{"formula": "h-BN", "case": "antisite B on the N sublattice neighboring Be replacing B, at the measured lattice, charge 0, spin 1/2, about Cs symmetry, nucleus: B with 2 B at 1.59 Å, part of the defect and with the most spin", "xc": "r²SCAN on HSE06 geometries", "¹¹B quadrupolar coupling constant CQ [MHz]": -6.05, "local spin population from Voronoi analysis [electrons]": 0.546}